Computed values

| crystal | symmetry | case | method | remark | result |
|---|---|---|---|---|---|
| RhF6 on CO-precovered Rh(111) (7.9 CO/nm²) | - | A = 1.01 nm² | rev-vdW-DF2 | this method missed its lab check on clean surfaces | adsorption energy (negative if bound) -3.07 eV; change in adsorption energy from the clean surface (positive if weaker) 1.00 eV |
| amorphous InGaZnO_x (In/Ga/Zn molar ratio 4/1/1) | - | In atom (bonded to 6 O; 3.86 Å from the defect) at an O vacancy holding one H (charge -1; as H on metal; the missing O was bonded to 4 In; nearest metals In at 1.9 Å, In at 1.9 Å, In at 2.2 Å, In at 2.7 Å and In at 3.9 Å) | r2SCAN meta-GGA | not checked against measurements; a learned potential made the glass; it may ionize in a larger cell; metals trap two of the electrons, and in HSE06 such forms are almost never as stable as charge +1; without the cell's charged background, about 0.2 eV higher per unit of positive charge; with the core hole its sign may differ | initial-state In 1s binding-energy shift (relative to its element's mean in the defect-free film) 0.09 eV; initial-state In 1s binding-energy shift (relative to the same atom without the defect) -0.02 eV |
| amorphous In-Ga-Zn oxide (In:Ga:Zn = 3:1:1) | - | O atom (bonded to 1 In and 2 Ga; to 2 In and 2 Ga without the defect; 3.63 Å from the defect) at an O vacancy (charge 0; the missing O was bonded to 4 In; nearest metals In at 1.8 Å, In at 1.9 Å, In at 2.3 Å, In at 2.8 Å and Zn at 3.8 Å) | HSE06 on r2SCAN geometries | such values missed their lab check; a learned potential made the glass; the structure isn't a minimum in HSE06; includes a lasting rearrangement of the glass; the sign means little, as η is near 1 | quadrupole coupling C_Q of ¹⁷O 3.74 MHz |
| gas-phase protolysis NbH3Cp2 + N2H4 → NbH3(NH2NH)Cp + CpH | - | - | ωB97X-D3(BJ) | - | reaction entropy at 298 K and 1 bar 26.0 J/(mol K); zero-point contribution to the reaction enthalpy -8.3 kJ/mol |
| single Co adatom on Au(111) with both in-plane lattice constants reduced by 1.5% | - | - | transition-state theory on r2SCAN+rVV10 | not checked against measurements | rate per path of hopping in the easiest direction (25 °C) 7.5e+10 s⁻¹ |
| adsorbate-free CoSi2(111) cut to expose an intact Si-Co-Si sandwich layer | - | surface Si atom (bonded to 3 Co and 3 Si, and to I of the adsorbate; 0.1 Å below the adsorbate-free surface's top heavy atom; one of 2 alike) beside reacted SiI4 (split into I2Si (on Co and Si) and 2 × I (on Co and Si)), at a coverage of 0.91/nm² | RPBE ΔSCF on r2SCAN+rVV10 geometries | its lab check passed, but had no case like this; other products may be lower | core-level Si 2p3/2 binding energy (from the Fermi level, calibrated to one measured line) 99.42 eV; core-level Si 2p3/2 binding-energy shift (relative to the substrate's own line) -0.07 eV |
| NbC | Fm-3m, #225 | N bound to the Nb vacancy, 5-fold Nb-coordinated N, matrix C moved away from the lattice positions, vacancy E_f included, relative to N in N2(g) and removed Nb in its elemental phase | r2SCAN+rVV10 on rescaled r2SCAN geometries | not checked against measurements; the defect's cell may have distorted, which slightly raises its energy | solution energy (without zero-point energy) 4.52 eV; solution energy (with zero-point energy from r2SCAN) 4.53 eV |
| bare Mo(110) | - | band of the antisymmetric C-H stretch of CH3 bonded to Al (2 modes per cell) at the reacting site after the step AlHMe2 → AlMe2* + H*, 1.1 nm² cell | rev-vdW-DF2 | the product may have lower forms | mean length of the stretching bonds 1.103 Å |
| SnF4(001) | - | ligand transfer F* + BCl3 → Cl* + BFCl2, which hands Cl to a top Sn atom (originally bonded to 6 F; already with 2 Cl in place of as many F), 1.65 nm² cell | RPBE//r2SCAN+rVV10 | not checked against measurements | adsorption energy before reaction (negative if bound) 0.13 eV; reaction energy (from the separated reactants to the adsorbed products, before desorption) 0.64 eV |
| substrate-free HfO2 film with a thickness of 6 cation layers, cut parallel to the (010) plane of the polar Pca21 crystal | - | polar axis c, bare 2×1 supercell (53 Å²), 2 Al_Hf and 1 V_O in the middle layers | r2SCAN+rVV10 | not checked against measurements; the doped film is only metastable | mean effective coordination number of Al 4.7; mean bond length of Al 1.853 Å; mean Bader charge of Al 2.50 e; shortest distance from Al to Al 3.37 Å; shortest distance from Al to O vacancy 2.12 Å; mean change in the bond vectors far from the dopants 0.09 Å |
| Pd2Si | P-62m, #189 | ruthenium diffusing by the vacancy mechanism, Pd-site substitutional–vacancy pair, vacancy also on the Pd site | r2SCAN meta-GGA | this method missed its lab check | activation energy of diffusion at a fixed vacancy concentration 1.31 eV |
| gaseous Ir(O)H2 | - | name: dihydridooxoiridium | G0W0@ωB97X-D3(BJ)//ωB97X-D3(BJ) | not checked against measurements | binding energy of occupied level 13 (counted from the highest, with levels of like energy grouped) 15.2 eV; binding energy of occupied level 14 (counted from the highest, with levels of like energy grouped) 28.9 eV; binding energy of occupied level 15 (counted from the highest, with levels of like energy grouped) 29.8 eV |
| Si vacancy with added H near the interface of SiO2 on 4H-SiC(11-20) | - | interface 1, depth 2.3 Å on the 4H-SiC side | HISS | one site in one model; the defect moves or rebonds away from this site; not checked against measurements | binding energy (positive if bound) relative to a free H atom (charge -1 before and after) 4.21 eV |
| orthorhombic antipolar HfO2 (space group No. 61, Pbca) containing scandium on 6.25% and phosphorus on 6.25% of its cation sites | - | stress-free, Hf28Sc2P2O64 SQS supercell, one configuration | r2SCAN+rVV10 | not checked against measurements | energy relative to the polar Pca21 phase 6.1 meV per formula unit |
| reaction SiHCl3* → SiHCl2* + Cl* on Ni-terminated δ-Ni2Si(100) (axes b < a < c) precovered with 2.9 CH2CHCH2 per nm² | - | A = 1.05 nm² | harmonic transition-state theory on optB88-vdW//rev-vdW-DF2 | the same calculation in rev-vdW-DF2 missed its lab check on clean surfaces' barriers; the layer rearranges into a higher form than its reference, and a lower one may exist; a pose with a barely broken bond is lower; an adsorbed state may be short-lived; the barrier may be too high, as the path starts above the reactants' lowest state | log10 of the forward rate constant in s⁻¹ (200 °C) 7.3; log10 of the forward rate constant in s⁻¹ (300 °C) 8.2; log10 of the forward rate constant in s⁻¹ (400 °C) 8.8 |
| dangling bond of Si3≡Si• type near the Si(001)/HfSiO4 interface | - | 0.5 Å into the Si from interface 2, the lower (001) face of Si against HfSiO4, total charge -1, reaction: Si-H + H in a bond of the channel → bare Si + H2 | r2SCAN + harmonic transition-state theory | one path at one site in one model; the bonds that change differ from those named; only H's modes are counted; no tunnelling; the same calculation in HSE06 missed its lab check | kinetic isotope effect on the forward rate, hydrogen over deuterium (at 125 °C) 3.5; kinetic isotope effect on the forward rate, hydrogen over deuterium (at 400 °C) 2.2; kinetic isotope effect on the reverse rate, hydrogen over deuterium (at 125 °C) 4.2; kinetic isotope effect on the reverse rate, hydrogen over deuterium (at 400 °C) 2.7 |